| Formula | Symmetry | System | Theory | Result |
|---|---|---|---|---|
| monoclinic ZrSnO4 | P2/c, No. 13 | (111) slab | r²SCAN | γ_surf 1.31 J/m² |
| tetragonal NdZnGa3 | I4mm, No. 107 | - | r²SCAN | average volume per atom 19.2 A^3/atom |